First-principles data

HSE06 gives NaBiPb2O6 [C2/m] a computed Eg of 1.48 eV. rVV10 predicts that C₁₀H₁₂N₂O₈S₂ [P1̄, No. 2] has a computed Eg of 3.34 eV.